PtPdSi (F-43m)
functional: MACE-MPA-0 (machine-learned potential)
bulk modulus: 165 GPa

ZnGa2S2Te2 (C2)
functional: LDA
bulk modulus: 47 GPa

orthorhombic Ba2Mg3O5 (Immm)
functional: GGA-PBEsol
bulk modulus: 105 GPa

rhombohedral Ti2GeO (R3m)
functional: HSE
bulk modulus: 176 GPa